{"formula": "CdAl2O4", "sg": "Imma", "case": "+4.5% biaxial strain in the (001) plane, other dimensions held", "xc": "MACE-MPA-0 (machine-learned potential)", "strain energy per atom [meV per atom]": 45.55, "⟨σ_∥⟩ (tension positive) [GPa]": 13.23}
{"formula": "K₂NbVS₄", "sg": "P-6m2", "xc": "SevenNet-0 (machine-learned potential)", "C44 [GPa]": 30.57, "ν (Hill average)": 0.255, "v_L (polycrystal) [km s⁻¹]": 5.308, "speed of sound (shear waves, polycrystal) [km s⁻¹]": 3.043, "Debye temperature from elastic constants [K]": 369.8}
{"formula": "Si₃GeC₄", "sg": "Cm", "case": "Cm chemical order, 33% hetero-pairs", "xc": "GFN1-xTB (tight binding)", "theoretical E_g [eV]": 2.54}
{"formula": "C₂₄H₁₂F₆", "sg": "P-1", "xc": "rVV10", "E_f [eV per atom]": -0.33}
{"formula": "Mg₅Zn", "sg": "Amm2", "xc": "GGA-PBEsol", "E_f [eV per atom]": 0.01}
{"formula": "Cd₃Zn₃S₂Se₄", "sg": "Cm", "xc": "Stillinger-Weber (force field)", "wavenumber of the lowest-lying optical phonon at the Brillouin zone centre (negative if imaginary) [1/cm]": 74.24}
{"formula": "alpha-PbO2-type tin(IV) oxide", "xc": "optB88-vdW", "remark": "doubtful", "directionally averaged hole effective mass (harmonic mean) [m₀]": 2.181}
{"formula": "Y₂Mn₃CoGe₄", "sg": "P-4m2", "xc": "PET-OMat-S (machine-learned potential)", "volume [Å³/atom]": 16.7}
{"formula": "TiRhPtCu", "sg": "Pmmm", "xc": "LDA", "E_f [eV per atom]": -0.69}
{"formula": "Nb₄Ga₃", "sg": "P6/mmm", "case": "+1% uniaxial deformation along [1-100]", "xc": "PET-OMAD-S (machine-learned potential)", "volume [Å³/atom]": 16.2}
{"formula": "Ta3Ru3AgAl", "sg": "Pmm2", "case": "on the lattice of Mo3Ru3AgAl", "xc": "PET-MAD-S 1.6 (machine-learned potential)", "bulk modulus B_0 [GPa]": 232}
{"formula": "Sc₃P₂Bi", "sg": "P6₃/mmc", "case": "-3% uniaxial deformation along [0001]", "xc": "HSE", "remark": "doubtful: the average over energy may be far from the value at the Fermi level itself, and can even change the other way", "near-Fermi-level density of states (DOS, window half-width ≈ 0.4 eV) [states/eV per atom]": 0.270}
{"formula": "Ba₃Sr₂CaPd₃Ag₃", "sg": "C2", "xc": "HSE", "near-Fermi-level density of states (DOS, window half-width ≈ 0.4 eV) [states/eV per atom]": 0.432}
{"formula": "Al₅PtNi₂", "sg": "I4/mmm", "xc": "HSE", "volume [Å³/atom]": 13.3}
{"formula": "MnFe₂Ni", "sg": "P4/mmm", "case": "-1.6% equibiaxial strain in (001)", "xc": "MEAM (force field)", "strain energy per atom [meV per atom]": 3.028, "⟨σ_∥⟩ (tension positive) [GPa]": -2.640}
{"formula": "MgBiSeS", "sg": "R3m", "xc": "PET-OMat-S (machine-learned potential)", "wavenumber of the lowest-lying optical phonon at the Brillouin zone centre (negative if imaginary) [1/cm]": 23.15}
{"formula": "triplatinum tetroxide", "sg": "Pm-3n", "case": "-1.5% uniaxial deformation along [001]", "xc": "HSE", "theoretical E_g [eV]": 0.00}
{"formula": "WCu₇", "sg": "Fm-3m", "xc": "r²SCAN", "remark": "without LO-TO splitting", "ω_max(Γ) [1/cm]": 254}
{"formula": "La₄PTe₂S", "sg": "P2/m", "xc": "r²SCAN", "lattice parameter along the a axis [Å]": 7.522, "unit-cell edge length b [Å]": 4.355, "c lattice constant [Å]": 7.818, "ρ_calc [g/cm^3]": 5.985, "mean distance to the closest neighbouring atom [Å]": 3.038, "∠(a, c) of the conventional cell [deg]": 108.8}
{"formula": "TiNb3Se8", "sg": "P-3m1", "xc": "r2SCAN+rVV10", "volume [Å³/atom]": 22.3}
{"formula": "rocksalt germanium(II) selenide", "case": "under an applied pressure of 2 GPa", "xc": "rev-vdW-DF2", "shear modulus (VRH average) [GPa]": 48.73, "Young's modulus (Voigt–Reuss–Hill average) [GPa]": 118.0, "C11 [GPa]": 191.5, "C12 [GPa]": 6.22, "C44 [GPa]": 30.74, "ν (Hill average)": 0.211}
{"formula": "HfZrRuNi", "sg": "P4mm", "xc": "GGA-PBEsol", "E_f [eV per atom]": -0.54}
{"formula": "MnFe₃Co₂Ni₂", "sg": "Amm2", "xc": "MACE-MPA-0 (machine-learned potential)", "shear modulus (VRH average) [GPa]": 57.17, "Young's modulus (Voigt–Reuss–Hill average) [GPa]": 150.2, "ν (Hill average)": 0.314, "v_L (polycrystal) [km s⁻¹]": 5.068, "speed of sound (shear waves, polycrystal) [km s⁻¹]": 2.639, "Debye temperature from elastic constants [K]": 388.7}
{"formula": "YCrCo₆", "sg": "P4/mmm", "xc": "LDA", "remark": "doubtful", "wavenumber of the lowest-lying optical phonon at the Brillouin zone centre (negative if imaginary) [1/cm]": 105.0}